Calculated properties

* a-SiO2 terminated by OH at an areal density of 4.1 nm⁻², band of the bend of OH bonded to Hf and Si (the lower in wavenumber of 2 such; one mode per cell) at the reacting site before the step (O)2HfCl2* + H2O → (O)2HfCl(OH)* + HCl (earlier: HfCl4 binds at O-H and loses Cl as HCl, then the grafted group loses Cl as HCl to another O-H), supercell cross-section 1.5 nm²: HSE06-D3(BJ) (remark: such values missed their lab check in r2SCAN+rVV10; one small patch, and a learned potential made the glass; less sure, as it couples to atoms that were held) ω_harm 506 cm-1